DD-PBE0 on HSE06 geometries predicts that interstitial C in 3C-SiC (space group F-43m) (3C polytype, charge +1, spin 1/2, about D2 symmetry, nucleus: C with 4 Si at 1.86 to 1.89 Å, 5.76 Å from the atom with the most spin, mean of 4 alike) has an isotropic ¹³C hyperfine coupling a of 3.84 MHz, an axial ¹³C hyperfine coupling b (A∥ = a + 2b) of 0.41 MHz and a net spin on the atom (in its Voronoi cell) of 0.004 electrons.